Calculated properties

r2SCAN run on wurtzite AlN, carbon-vacancy pair (C_N–Va_N), in the q = 0 charge state (remark: such values missed their lab check) finished: initial-state ΔE_B(N 1s) w.r.t. perfect crystal (avg. of 2 atoms at r = 2.7 Å from defect center, lower-valued of 2 site types at this r) = -0.04 eV, initial-state N 1s core-level shift (CLS, binding-energy scale) from pristine bulk for one atom in the shell 2.7 Å from the defect center, higher in value of the shell's 2 site classes = 0.10 eV, N 1s binding-energy shift from the defect-free crystal in the initial-state approximation (average of 2 atoms 3.4 Å from the defect center) = 0.23 eV, initial-state shift in N 1s core-electron binding energy (ΔCEBE) from its perfect-crystal value, for a single atom 3.7 Å from the defect center = 0.19 eV, N 1s binding-energy shift from the defect-free crystal in the initial-state approximation (average of 2 atoms 4.4 Å from the defect center) = 0.22 eV